- rock-salt magnesium oxide (100) covered by cubic lanthanum tristannide (100): r2SCAN+rVV10 closest atomic contact across the interface 2.60 Å, interfacial dipole energy 1.02 eV
- cubic cadmium sulfide (110) covered by cubic yttrium phosphide (100): r2SCAN+rVV10 closest atomic contact across the interface 2.61 Å, interfacial dipole energy -1.21 eV
- rhombohedral lanthanum aluminate (01-12) covered by cubic strontium titanate (100), lattice match 3: r2SCAN+rVV10 closest atomic contact across the interface 1.78 Å
- trirutile magnesium antimonate (001) covered by cubic TmAu(100), lattice match 2: r2SCAN+rVV10 closest atomic contact across the interface 2.07 Å, interfacial dipole energy -1.26 eV
- cubic lithium bromide (100) covered by cubic Co2MnSi(110): r2SCAN+rVV10 closest atomic contact across the interface 3.03 Å, interfacial dipole energy 0.826 eV
- cubic magnesium sulfide (100) covered by cubic iron(100): r2SCAN+rVV10 closest atomic contact across the interface 2.45 Å, interfacial dipole energy 0.873 eV
- rhombohedral boron(11-20) covered by fcc actinium(110): r2SCAN+rVV10 closest atomic contact across the interface 2.61 Å, interfacial dipole energy -0.916 eV
- tetragonal tin dioxide (100) covered by hexagonal Ti2AlC(0001): r2SCAN+rVV10 closest atomic contact across the interface 1.90 Å, interfacial dipole energy -1.06 eV
- cubic indium antimonide (110) covered by orthorhombic Ru5Si3(110): r2SCAN+rVV10 closest atomic contact across the interface 2.59 Å, interfacial dipole energy 0.585 eV
- cubic carbon(100) covered by cubic boron phosphide (110), lattice match 2: r2SCAN+rVV10 closest atomic contact across the interface 1.55 Å
- cubic sodium fluoride (100) covered by fcc copper(100): r2SCAN+rVV10 closest atomic contact across the interface 2.62 Å, interfacial dipole energy 1.25 eV
- rhombohedral alumina(01-12) covered by fcc silver(110), lattice match 2: r2SCAN+rVV10 closest atomic contact across the interface 2.33 Å, interfacial dipole energy 0.470 eV
- Fm-3m Co2MnSi(111) on Fm-3m Li2S(111): r2SCAN+rVV10 closest atomic contact across the interface 2.23 Å, interfacial dipole energy 1.97 eV
- rock-salt sodium hydride (100) covered by hexagonal niobium nitride (10-10): r2SCAN+rVV10 closest atomic contact across the interface 1.91 Å, interfacial dipole energy 1.81 eV
- antifluorite beryllium carbide (111) covered by body-centered tetragonal indium(101): r2SCAN+rVV10 closest atomic contact across the interface 2.73 Å, interfacial dipole energy 0.808 eV
- Pnma Pd3B(010) on P63mc AlN(11-20): r2SCAN+rVV10 closest atomic contact across the interface 2.10 Å, interfacial dipole energy 0.0416 eV
- hexagonal tungsten diselenide (0001) covered by orthorhombic lanthanum chromite (110): r2SCAN+rVV10 closest atomic contact across the interface 3.17 Å, interfacial dipole energy -0.215 eV
- rock-salt magnesium oxide (100) covered by hexagonal tungsten mononitride (10-12), lattice match 2: r2SCAN+rVV10 closest atomic contact across the interface 2.15 Å, interfacial dipole energy 1.96 eV
- P4/mbm Hf3Ge2(100) on Fm-3m SrO(100): r2SCAN+rVV10 closest atomic contact across the interface 2.01 Å, interfacial dipole energy 2.38 eV
- P3221 SiO2(01-11) on P3121 BeF2(10-10): r2SCAN+rVV10 closest atomic contact across the interface 1.47 Å
- trigonal silica(10-11) covered by cubic barium fluoride (110), lattice match 2: r2SCAN+rVV10 closest atomic contact across the interface 1.61 Å
- cubic zinc sulfide (110) covered by tetragonal Nb4O5(100): r2SCAN+rVV10 closest atomic contact across the interface 1.90 Å, interfacial dipole energy -0.495 eV
- I4/mmm Pt2Si(112) on P63mc ZnO(11-20): r2SCAN+rVV10 closest atomic contact across the interface 1.69 Å, interfacial dipole energy 0.397 eV
- tetragonal copper aluminum disulfide (110) covered by fcc silver(111): r2SCAN+rVV10 closest atomic contact across the interface 2.59 Å, interfacial dipole energy -0.470 eV
- I4/mmm NbPd3(001) on Fm-3m MgO(100): r2SCAN+rVV10 closest atomic contact across the interface 2.14 Å, interfacial dipole energy 2.67 eV
- cubic silicon(110) covered by orthorhombic Ir2Si(001), lattice match 2: r2SCAN+rVV10 closest atomic contact across the interface 2.31 Å, interfacial dipole energy -0.00412 eV
- Im-3m Fe(100) on P4/nmm PbClF(001): r2SCAN+rVV10 closest atomic contact across the interface 2.62 Å, interfacial dipole energy -0.374 eV
- cubic gallium antimonide (111)A covered by fcc platinum(111), lattice match 3: r2SCAN+rVV10 closest atomic contact across the interface 2.49 Å, interfacial dipole energy 1.66 eV
- cubic boron arsenide (100) covered by B27-TiB(001): r2SCAN+rVV10 closest atomic contact across the interface 1.82 Å
- orthorhombic platinum digermanide (101) covered by fcc aluminum(100): r2SCAN+rVV10 closest atomic contact across the interface 2.52 Å
- cubic boron arsenide (111)B covered by bcc tungsten(110), lattice match 2: r2SCAN+rVV10 closest atomic contact across the interface 2.08 Å, interfacial dipole energy -0.00262 eV
- Fm-3m Ir(110) on R-3c LaAlO3(10-14): r2SCAN+rVV10 closest atomic contact across the interface 1.98 Å, interfacial dipole energy 0.593 eV